First-principles data

Formula, Space group, Case, Theory, Remark, Result
BiInNa2Cl6, R3, -, MGGAC, doubtful, electron effective mass 2.07 m_e
Mg4SiGe3P2As6, P1, "+1.5% strain along [001], no Poisson relaxation", HSE, -, calculated lowest direct bandgap 1.858 eV